Simulation summary

At the r2SCAN+rVV10 level, HF/4H-SiC(11-20) at 14.9 HF nm⁻², from the clean surface (1.07 nm² surface cell) (remark: a rebuilt layer, which a real surface needn't reach; from a provisional projection) shows a ⟨ICOHP⟩ of intact Si–C back bonds, before modification, surface Si sites taking up 1 added F of -8.01 eV and an ICOHP_avg,after of retained Si–C back bonds for surface Si coordinated by 1 added F of -7.45 eV.